{"compound": "Mo(acac)3(ads) on Mo(110) at a precoverage of 6.8 O nm⁻²", "system": "1.75 nm² cell, acac: acetylacetonate", "method": "rev-vdW-DF2", "nearest-neighbor distance from adsorbate Mo to surface Mo [Å]": 2.60, "d(C_ads–Mo_surf), shortest [Å]": 2.32, "d(O_ads–Mo_surf), shortest [Å]": 2.08, "d_max(C-C) within the adsorbate [Å]": 1.52, "maximum C-O bond length within the adsorbate [Å]": 1.42, "maximum Mo-O bond length within the adsorbate [Å]": 2.26}